Simulation summary

With rev-vdW-DF2, we obtain for the band of the O-H stretch of weakly hydrogen-bonded OH bonded to B (one mode per cell) at the reacting site before the step B-O-H* + HfCl4 → B-O-HfCl3* + HCl (earlier: BCl3 binds at O-H and loses Cl as HCl, then H2O replaces the grafted group's Cl with OH, releasing HCl (twice)) on α-cristobalite SiO₂(101) slab bearing 4.9 single silanols (≡Si-OH) per square nanometer of surface (in-plane cell area of 1.6 nm²) a d_avg of the bonds involved in the stretching mode of 0.978 angstrom.